Calculated properties

## CsGaVF₆ in P312
r²SCAN+U results
electrons per atom (filled shells, V 3d): 3.4
band centre from the valence band top (filled shells, V 3d): -0.67 eV
electrons per atom (filled shells, F 2p): 5.6
band centre from the valence band top (filled shells, F 2p): -6.09 eV

## AgSeS₅ in P1̄
r²SCAN+rVV10 results
electrons per atom (filled shells, Ag 4d): 9.7
band centre from the valence band top (filled shells, Ag 4d): -3.78 eV
electrons per atom (filled shells, Se 4p): 4.3
band centre from the valence band top (filled shells, Se 4p): -2.92 eV
electrons per atom (filled shells, S 3p): 4.1
band centre from the valence band top (filled shells, S 3p): -3.57 eV

## Ni₂FeV₃(PO₄)₆ in P1
r²SCAN+U results
electrons per atom (filled shells, P 3p): 1.0
band centre from the valence band top (filled shells, P 3p): -6.96 eV
electrons per atom (filled shells, O 2p): 5.0
band centre from the valence band top (filled shells, O 2p): -4.75 eV

## HgCdS2 in P3m1
r²SCAN+rVV10 results
electrons per atom (filled shells, Hg 5d): 10
band centre from the valence band top (filled shells, Hg 5d): -6.28 eV
electrons per atom (filled shells, Cd 4d): 10
band centre from the valence band top (filled shells, Cd 4d): -7.91 eV
electrons per atom (filled shells, S 3p): 5.1
band centre from the valence band top (filled shells, S 3p): -2.42 eV

## Y₂NbRu₅Si₂ in P4/mbm
r²SCAN results
electrons per atom (filled shells, Y 4d): 2.1
band centre from the Fermi level (filled shells, Y 4d): -2.37 eV
electrons per atom (filled shells, Nb 4d): 3.9
band centre from the Fermi level (filled shells, Nb 4d): -2.57 eV
electrons per atom (filled shells, Ru 4d): 7.4
band centre from the Fermi level (filled shells, Ru 4d): -2.34 eV

## C₁₂H₁₄N₂O₂S₄ in P2₁/c
r²SCAN+rVV10 results
electrons per atom (filled shells, N 2p): 3.1
band centre from the valence band top (filled shells, N 2p): -6.18 eV
electrons per atom (filled shells, S 3p): 4.0
band centre from the valence band top (filled shells, S 3p): -2.55 eV

## Y₄PuSe₅ in Immm
r²SCAN results
electrons per atom (filled shells, Y 4d): 2.1
electrons per atom (filled shells, Pu 6d): 2.2
electrons per atom (filled shells, Pu 5f): 5.7
band centre from the Fermi level (filled shells, Pu 5f): -0.85 eV
electrons per atom (filled shells, Se 4p): 4.5
band centre from the Fermi level (filled shells, Se 4p): -5.14 eV

## C₁₅H₁₃FN₂O in P2₁
r²SCAN+rVV10 results
electrons per atom (filled shells, C 2p): 2.7
band centre from the valence band top (filled shells, C 2p): -4.66 eV
electrons per atom (filled shells, H 1s): 0.7
band centre from the valence band top (filled shells, H 1s): -5.80 eV
electrons per atom (filled shells, O 2p): 4.7
band centre from the valence band top (filled shells, O 2p): -2.74 eV

## C₆H₁₂N₅NaO₅ in P1̄
r²SCAN+rVV10 results
electrons per atom (filled shells, C 2p): 2.8
band centre from the valence band top (filled shells, C 2p): -5.41 eV
electrons per atom (filled shells, O 2p): 5.0
band centre from the valence band top (filled shells, O 2p): -3.70 eV
electrons per atom (filled shells, N 2p): 3.2
band centre from the valence band top (filled shells, N 2p): -4.34 eV

## YAu₈Ga₂ in C2/m
r²SCAN results
electrons per atom (filled shells, Y 4d): 2.1
band centre from the Fermi level (filled shells, Y 4d): -3.17 eV
electrons per atom (filled shells, Au 5d): 9.7
band centre from the Fermi level (filled shells, Au 5d): -4.78 eV
electrons per atom (filled shells, Ga 4s): 1.4
band centre from the Fermi level (filled shells, Ga 4s): -6.75 eV

## Co₂ZnGa₂ in P4/mbm
r²SCAN results
electrons per atom (filled shells, Co 3d): 8.0
band centre from the Fermi level (filled shells, Co 3d): -1.92 eV
electrons per atom (filled shells, Zn 3d): 10
band centre from the Fermi level (filled shells, Zn 3d): -7.52 eV
electrons per atom (filled shells, Ga 4s): 1.2
band centre from the Fermi level (filled shells, Ga 4s): -7.18 eV

## ordered W₀.₂₅Mo₀.₇₅SeS in P3m1
r²SCAN+rVV10 results
electrons per atom (filled shells, W 5d): 4.9
electrons per atom (filled shells, Mo 4d): 5.2
band centre from the valence band top (filled shells, Mo 4d): -3.21 eV
electrons per atom (filled shells, Se 4p): 4.2
band centre from the valence band top (filled shells, Se 4p): -3.44 eV
electrons per atom (filled shells, S 3p): 4.3